Q: What does a collision-limit estimate on CCSD(T)//PBE0-D3(BJ) give for the gas-phase reaction InH2(SiH3) → InH(SiH3) + H (remark: not checked against measurements)?
A: The upper limit of log10 k∞ (k∞ in s⁻¹) at 200 °C is -16.0, the upper limit of log10 k∞ (k∞ in s⁻¹) at 300 °C is -10.3 and the upper limit of log10 k∞ (k∞ in s⁻¹) at 400 °C is -6.3.

Task: estimate the result of a collision-limit estimate on r2SCAN-D4//PBE0-D3(BJ) for the gas-phase reaction AlMeCl2(NMe3) → AlMeCl2 + NMe3 (remark: not checked against measurements).
Answer: upper limit of log10 k∞ (k∞ in s⁻¹) at 200 °C 2.4, upper limit of log10 k∞ (k∞ in s⁻¹) at 300 °C 5.3 and upper limit of log10 k∞ (k∞ in s⁻¹) at 400 °C 7.3

Q: What does a collision-limit estimate on CCSD(T)//PBE0-D3(BJ) give for the gas-phase reaction Ge(Me-amd)2 → Ge(Me-amd) + Me-amd (Me-amd: N,N'-dimethylacetamidinato) (remark: not checked against measurements; the program warned about an electronic state)?
A: The upper limit of log10 k∞ (k∞ in s⁻¹) at 200 °C is -12.6, the upper limit of log10 k∞ (k∞ in s⁻¹) at 300 °C is -6.8 and the upper limit of log10 k∞ (k∞ in s⁻¹) at 400 °C is -2.7.

Q: What does a collision-limit estimate on ωB97M(2)//PBE0-D3(BJ) give for the gas-phase reaction Fe(CO)4(PF3) → Fe(CO)4 + PF3 (remark: not checked against measurements; far from the other functionals; a ground state's spin is unsure)?
A: The upper limit of log10 k∞ (k∞ in s⁻¹) at 400 °C is 0.3.

Q: What does a collision-limit estimate on ωB97M-V//PBE0-D3(BJ) give for the gas-phase reaction GaMe2(Me-amd) → GaMe2 + Me-amd (Me-amd: N,N'-dimethylacetamidinato) (remark: not checked against measurements)?
A: The upper limit of log10 k∞ (k∞ in s⁻¹) at 300 °C is -16.6.

Q: What does a collision-limit estimate on CCSD(T)//PBE0-D3(BJ) give for the gas-phase reaction SiF3(OAc) → SiF3 + OAc (remark: not checked against measurements; the program warned about an electronic state)?
A: The upper limit of log10 k∞ (k∞ in s⁻¹) at 200 °C is -39.2, the upper limit of log10 k∞ (k∞ in s⁻¹) at 300 °C is -29.0 and the upper limit of log10 k∞ (k∞ in s⁻¹) at 400 °C is -21.9.

Q: What does a collision-limit estimate on PBE0-D3(BJ) give for the gas-phase reaction IrCp(CO)(SMe2) → IrCp(SMe2) + CO (remark: not checked against measurements; a ground state's spin is unsure)?
A: The upper limit of log10 k∞ (k∞ in s⁻¹) at 300 °C is -8.7.

Q: What does a collision-limit estimate on PBE0-D3(BJ) give for the gas-phase reaction LaCp2F → LaCp2 + F (remark: not checked against measurements)?
A: The upper limit of log10 k∞ (k∞ in s⁻¹) at 200 °C is -53.1, the upper limit of log10 k∞ (k∞ in s⁻¹) at 300 °C is -40.9 and the upper limit of log10 k∞ (k∞ in s⁻¹) at 400 °C is -32.3.

Q: What does a collision-limit estimate on r2SCAN-D4//PBE0-D3(BJ) give for the gas-phase reaction InH3(py) → InH3 + pyridine (py: pyridine) (remark: not checked against measurements)?
A: The upper limit of log10 k∞ (k∞ in s⁻¹) at 200 °C is 7.5, the upper limit of log10 k∞ (k∞ in s⁻¹) at 300 °C is 9.1 and the upper limit of log10 k∞ (k∞ in s⁻¹) at 400 °C is 10.2.

Task: estimate the result of a collision-limit estimate on CCSD(T)//PBE0-D3(BJ) for the gas-phase reaction GaMe2(SiCl3) → GaMe2 + SiCl3 (remark: not checked against measurements).
Answer: upper limit of log10 k∞ (k∞ in s⁻¹) at 200 °C -15.1, upper limit of log10 k∞ (k∞ in s⁻¹) at 300 °C -9.2 and upper limit of log10 k∞ (k∞ in s⁻¹) at 400 °C -5.0